Cs3Pu2Cl9 [R-3c, #167] | r²SCAN+U | 5p orbital population per Cs atom (occupied states) 6.0 | occupied Cs 5p band center relative to the valence band maximum -7.59 eV | 6d orbital population per Pu atom (occupied states) 1.8 | 5f orbital population per Pu atom (occupied states) 5.2 | occupied Pu 5f band center relative to the valence band maximum -0.60 eV | 3p orbital population per Cl atom (occupied states) 5.5